First-principles data

At the r²SCAN+rVV10 level, a neutral Mo-on-Se antisite (site 4 of 6) in NbMo3Se6Te2 in P3m1 (36-atom cell) (remark: doubtful: the cells may differ in a second way, such as a distortion that only some of them made, so their differences needn't come from the stated change) shows an average outward movement of the atoms coordinating the defect site of -0.072 Å and a largest host-atom relaxation distance of 1.562 Å.
At the PBEsol level, the neutral V_Co defect in Fe3Co2Ni7 in Amm2 (24-atom simulation cell) shows an average outward movement of the atoms coordinating the defect site of -0.023 Å and a largest host-atom relaxation distance of 0.066 Å.
At the r2SCAN level, the neutral V_Se defect (site 6 of 6) in ordered Mg0.5Cd0.5Se in P3m1 (48-atom simulation cell) shows an average outward movement of the atoms coordinating the defect site of -0.214 Å and a largest host-atom relaxation distance of 0.407 Å.
According to r2SCAN, the neutral V_Mo defect in NbW4Mo in P3m1 (36-atom simulation cell) has an average outward movement of the atoms coordinating the defect site of -0.020 Å and a largest host-atom relaxation distance of 0.034 Å.